DFT results

r2SCAN gives Al2GaP3 (1 0 0) in Imm2, no. 44 (3.9 Å thick) an electron affinity χ of 3.67 eV.
PBE+D3(BJ) predicts that a 2D slab of InBi2SbS6 in Cm, no. 8 (number of layers: 2) (remark: doubtful) has an electron affinity χ of 5.22 eV.
HSE06 predicts that TiSi3C4 (11-20) in P3m1, no. 156 (6.3 Å thick) has an electron affinity χ of 3.60 eV.
PBEsol predicts that a 2D slab of ordered AlTe0.5Se0.375S0.125 (remark: doubtful) has an electron affinity χ of 3.78 eV.
In experiments on GaSe (phase not stated), the electron affinity is 3.35 eV. PBE+D3(BJ) gives a 2D slab of 2H ε-GaSe (number of layers: 3) an electron affinity χ of 4.06 eV.
WC gives In2NP (11-20) in P3m1, no. 156 (7.8 Å thick) an electron affinity χ of 4.51 eV.
r2SCAN+rVV10 predicts that the point defect Si_B in a sheet of BN (on 1 of 16 sublattice sites) has an electron affinity χ of 2.50 eV.
PW91 gives 4H-SiC (10-10) in P63mc, no. 186 (10.7-Å-thick slab passivated with hydrogen) an electron affinity χ of 2.47 eV.